Computed values

the 6-cation-layer unsupported (101) slab of anatase TiO<sub>2</sub> (space group I41/amd) (2×1 cell, bare, doped with 2 N for O and 1 O vacancy per 39 Å² cell, dopants in the second cation layer) was studied in PBEsol on r²SCAN+rVV10 geometries (remark: the same calculation in r2SCAN+rVV10 missed its lab check), where its segregation energy from the film's middle (negative if favorable) equals 0.004 eV per N.